{"compound": "AlN(0001) with a 3:4 ratio of adsorbed F to top-layer Al", "system": "surface Al atom (bonded to 3 N; 1.8 Å below the adsorbate-free surface's top heavy atom) beside intact adsorbed EtSH, surface coverage 1.00 nm⁻²", "method": "r²SCAN ΔSCF on r²SCAN+rVV10 geometries", "remark": "its lab check passed, but had no case like this; the slab has an unscreened polarization field; a bond of the surface opens", "final-state contribution to the Al 2p3/2 core-level shift relative to the substrate peak [eV]": 0.11}